Calculated properties

- As6 Ga1 In5 (space group #8), +1.2% biaxial strain in the (001) plane: r2SCAN meta-GGA E_strained − E_unstrained 2.918 meV per atom, average of the two in-plane principal stresses (tension taken as positive) 1.430 GPa
- Al4 As4 In3 P3 (space group #160), +1.6% uniaxial strain along [0001]: r2SCAN meta-GGA E_strained − E_unstrained 2.441 meV per atom, σ (uniaxial, tension positive) 2.034 GPa
- MoS2, sheet, +3% uniaxial strain along a shortest lattice vector: non-SCC DFTB+LJ (tight binding) E_strained − E_unstrained 11.92 meV per atom, σ_2D (uniaxial, tensile positive) 4.037 N/m
- Pb4S3Se (space group Pmmm), -2.4% biaxial strain in the (001) plane: DFT (PBEsol) E_strained − E_unstrained 11.02 meV per atom, average of the two in-plane principal stresses (tension taken as positive) -2.838 GPa
- C5 Ge1 Si4 (space group #119), +2.4% uniaxial strain along [110]: WC (remark: doubtful: it includes the strain energy of another functional's geometry) E_strained − E_unstrained 5.069 meV per atom
- Nb1 O6 Pb2 Sb1 (space group #38), +1.6% biaxial strain in the (001) plane: SevenNet-0 (machine-learned potential) E_strained − E_unstrained 4.686 meV per atom, average of the two in-plane principal stresses (tension taken as positive) 2.750 GPa
- Ba2 Cu3 La1 O7 (space group #47), -1% biaxial strain in the (001) plane: DFT (PBEsol) (remark: doubtful) E_strained − E_unstrained 2.780 meV per atom, average of the two in-plane principal stresses (tension taken as positive) -2.919 GPa
- Tl5Te3 (space group I4/mcm), +1% biaxial strain in the (100) plane: PET-OMat-S (machine-learned potential) E_strained − E_unstrained 0.903 meV per atom, average of the two in-plane principal stresses (tension taken as positive) 0.409 GPa
- Al2NP (space group R3m), -1.5% biaxial strain in the (0001) plane: CHGNet 0.3.0 (machine-learned potential) (remark: doubtful: it relaxed to a cell whose proportions differ from the given one's by over 8%) E_strained − E_unstrained 1.843 meV per atom, average of the two in-plane principal stresses (tension taken as positive) -1.776 GPa
- trigonal Te, -0.75% uniaxial strain along [11-20]: DFT-LDA E_strained − E_unstrained 0.194 meV per atom, σ (uniaxial, tension positive) -0.269 GPa
- Fe1 Ni1 Si2 (space group #4), -3% biaxial strain in the (001) plane: DFT-LDA E_strained − E_unstrained 27.24 meV per atom, average of the two in-plane principal stresses (tension taken as positive) -14.37 GPa
- Sc3AlN4 (space group I4/mmm), +1% biaxial strain in the (001) plane, other dimensions held: r2SCAN meta-GGA E_strained − E_unstrained 3.017 meV per atom, average of the two in-plane principal stresses (tension taken as positive) 4.814 GPa